CoLaP (I41md) (+1.6% (001) biaxial strain) was studied in PBEsol, where its lowest Γ-point phonon frequency excluding acoustic modes (imaginary reported as negative) equals 75.60 cm^-1.
Ag3GaIn2Pd3Pt3 (Cmm2) was studied in MS-B86bl, where its E_f equals -0.31 eV atom⁻¹.
Within r2SCAN, Bi2CuO6V (C2/m) (remark: doubtful: a missing or small moment may come from starting with too little spin, or none) is found to have an average V-site bond length (6 nearest neighbors) of 1.902 Å.
Ag2InSe6Sr2Y (Cm) was studied in HISS+SOC, where its computed minimum direct energy gap equals 1.597 eV.
Within PBEsol, RbBiIn2Cl6 (R3) is found to have a hole effective mass mh* harmonically averaged over directions of 2.092 m_e, a G_Hill of 2.25 GPa, a Hill-averaged Young's modulus of 6.41 GPa, a second-order elastic constant C11 of 21.77 GPa and a second-order elastic constant C12 of 19.01 GPa.
MoNb4V (P-3m1) was studied in MACE-MPA-0 (machine-learned potential), where its bulk modulus B equals 185 GPa.
Within MACE-MPA-0 (machine-learned potential), ordered Hg0.25Mg0.75S0.25Te0.75 (Amm2) is found to have an E_f of -0.76 eV atom⁻¹.
Within HSE06, moncheite (platinum ditelluride) (-2.4% (0001) biaxial strain) (remark: without LO-TO splitting) is found to have a highest phonon wavenumber at q = 0 (without LO–TO splitting) of 186 cm^-1.